Calculated properties

Formula; Space group; Case; Method; Remark; Highest-frequency Γ mode without LO–TO splitting [cm^-1]
NaInTe2; I4/mcm; -; PBE; without LO-TO splitting; 182
ZnAl2; P-3m1; (0001) biaxial strain, ε = -3%; r2SCAN; "doubtful: the k-mesh, or the interpolation on it, may be too coarse; without LO-TO splitting"; 280
Ir4Ni4Ge3Si5; Pm; -; MACE-MPA-0 (machine-learned potential); without LO-TO splitting; 391
BeCdSi2P4; I-4; 12 GPa; PBE; without LO-TO splitting; 609